Simulation summary

Crystal, Case, Method, Remark, Initial-state ΔBE(Ga 1s) vs. the Ga mean in the defect-free film [eV], "Ga 1s binding energy shift in the initial-state approximation, relative to the same atom without the defect [eV]"
InGaZnO4 in the amorphous phase, "Ga atom (bonded to 4 O and 1 H; to 4 O without the defect; 1.68 Å from the defect) at an O vacancy holding two H (charge 0; as two H on metals; the missing O was bonded to 2 Ga and 1 Zn; nearest metals Ga at 1.9 Å, Zn at 2.1 Å, Ga at 2.5 Å, Ga at 3.1 Å and Zn at 3.4 Å)", r2SCAN, not checked against measurements; a learned potential made the glass; with the core hole its sign may differ, -0.04, -0.07